rev-vdW-DF2 predicts that CH3C(C)N adsorbed on Al/Ni-terminated NiAl(110) has an adsorbate C–N bond length of 1.39 angstrom.